First-principles data

## orthorhombic LaFeAl4 [Pmma]
DFT (r2SCAN) results
bulk modulus B_0: 80 GPa

## As2Te2Se [R-3m]
r2SCAN+rVV10 results
bulk modulus B_0: 36 GPa

## tetragonal Sr2BeN2 [I4/mmm]
DFT (r2SCAN) results
bulk modulus B_0: 77 GPa

## trigonal BaVO3 [P-3m1]
DFT (r2SCAN) results
bulk modulus B_0: 121 GPa

## VCr2C [Cmcm]
DFT (r2SCAN) results
bulk modulus B_0: 302 GPa

## orthorhombic Y5Si2Sb2 [Cmce]
DFT (r2SCAN) results
bulk modulus B_0: 63 GPa

## Ga2MoO6 [P42/mnm]
r2SCAN+rVV10 results
bulk modulus B_0: 226 GPa

## tetragonal Hf4GaSi [P4/mcc]
DFT (r2SCAN) results
bulk modulus B_0: 137 GPa

## MgZnGe [Pnma]
r2SCAN+rVV10 results
bulk modulus B_0: 74 GPa

## cubic FeGa4 [Im-3m]
DFT (r2SCAN) results
bulk modulus B_0: 89 GPa

## triclinic Y11RuF36 [P1]
DFT (r2SCAN) results
bulk modulus B_0: 133 GPa

## orthorhombic Sc3GeSe2 [Immm]
r2SCAN+rVV10 results
bulk modulus B_0: 87 GPa

## monoclinic Ga2Te3 [Cc]
DFT (r2SCAN) results
bulk modulus B_0: 27 GPa

## high-temperature BaSiO3
DFT (r2SCAN) results
bulk modulus B_0: 61 GPa

## monoclinic Hf2ZrN4 [C2/m]
DFT (r2SCAN) results
bulk modulus B_0: 202 GPa

## rhombohedral Fe5Ge2 [R-3m]
DFT (r2SCAN) results
bulk modulus B_0: 145 GPa